Compound, Symmetry, Functional, Remark, Result
La3Ga5SiO14, P3, r2SCAN meta-GGA, -, mean atoms-in-molecules (AIM) basin volume for La 18.9 Å3; mean atoms-in-molecules (AIM) basin volume for Ga 7.9 Å3; mean atoms-in-molecules (AIM) basin volume for Si 2.9 Å3; mean atoms-in-molecules (AIM) basin volume for O 14.0 Å3
Ca-Au-Zn-Ga compound Ca2AuZn4Ga3, P-4m2, r2SCAN meta-GGA, "metallic, and in good metals electrons carry most of the heat", Pugh's ratio B/G 2.65; longitudinal sound velocity v_L 3.98 km/s; transverse sound velocity 1.99 km/s; mean sound velocity v_m 2.24 km/s; characteristic Debye temperature Θ 249 K; theoretical minimum κ_L 0.62 W/(m·K)
sodium lithium indium fluoride (NaLiInF5), C2/c, r2SCAN meta-GGA, -, Li quadrupolar coupling constant C_Q (absolute value) 0.050 MHz; highest pure quadrupole resonance frequency of lithium 0.027 MHz; In-site V_zz 7.49 ×10²¹ V/m²; indium electric field gradient (EFG) asymmetry parameter 0.73; In quadrupolar coupling constant C_Q (absolute value) 140 MHz; highest pure quadrupole resonance frequency of indium 22.3 MHz
Sm-Ga compound Sm3Ga2, I4/mcm, r2SCAN meta-GGA, -, V/N 27 Å^3/atom
LaZrCu, Cmcm, r2SCAN meta-GGA, -, unscreened Drude plasma energy 3.31 eV; lowest unscreened intraband plasma energy over electric-field directions 2.19 eV; lowest bulk plasmon energy 12.35 eV; plasmonic figure of merit −ε′/ε″ at 633 nm 0.03; solar absorptivity of the opaque material 39 %; visible light transmission (VLT) through a 10 nm film 20 %
Ba(N3)Cl, P2_1/m, r2SCAN with spin–orbit coupling, -, spin splitting ΔE_VB 0.00 meV; linear spin-splitting coefficient for holes 0.00 eV Å; SOC-induced conduction-band spin splitting 0.00 meV; linear spin-splitting coefficient of the conduction band 0.00 eV Å
C20H30Br2Th, Fmm2, r2SCAN+rVV10, -, m_e* 41.00 m₀
cesium aluminum molybdenum oxide (CsAlMo2O8), P-3m1, r2SCAN meta-GGA, -, bulk modulus K 37 GPa
lanthanum cobalt chromium oxide (LaCo3Cr4O12), Im-3, r2SCAN+U shifted to the HSE06 gap, -, direct-transition absorption coefficient α(589 nm) 0.00 per μm; ideal solar cell efficiency for a 0.5 μm thick absorber with direct absorption only 16.0 %
Sr-In-Bi compound Sr5In2Bi, I4/mcm, r2SCAN meta-GGA, "metallic, and in good metals electrons carry most of the heat", Pugh's ratio B/G 1.66; longitudinal sound velocity v_L 3.10 km/s; transverse sound velocity 1.79 km/s; mean sound velocity v_m 1.99 km/s; characteristic Debye temperature Θ 175 K; theoretical minimum κ_L 0.32 W/(m·K)
C8H12I2N4Se2, P-1, r2SCAN+rVV10, -, m_e* at 11° from [1−11] 4.7 m₀; electron effective mass at 19° from the a axis 12 m₀; m_e* at 7° from [011] 38 m₀
Ca4ZrPd5, P4/mmm, r2SCAN meta-GGA, -, formation enthalpy -0.7 eV per atom
C17H14CoN2O4, P-1, r2SCAN+rVV10, -, formation enthalpy -0.3 eV per atom
cesium oxide (Cs3O), P6_3/mcm, r2SCAN+rVV10, -, Cs-site V_zz 14.3 ×10²¹ V/m²; cesium electric field gradient (EFG) asymmetry parameter 0.63; Cs quadrupolar coupling constant C_Q (absolute value) 1.19 MHz; highest pure quadrupole resonance frequency of cesium 0.244 MHz; O-site V_zz -1.54 ×10²¹ V/m²; oxygen electric field gradient (EFG) asymmetry parameter 0.00
Ag-Sn compound Ag2Sn, I4/mmm, r2SCAN meta-GGA, -, mean atoms-in-molecules (AIM) basin volume for Ag 19.1 Å3; mean atoms-in-molecules (AIM) basin volume for Sn 21.6 Å3
LiB(OH)4, Pbca, r2SCAN meta-GGA, -, Pugh's ratio B/G 1.61; longitudinal sound velocity v_L 6.34 km/s; transverse sound velocity 3.70 km/s; mean sound velocity v_m 4.10 km/s; characteristic Debye temperature Θ 621 K; theoretical minimum κ_L 2.0 W/(m·K)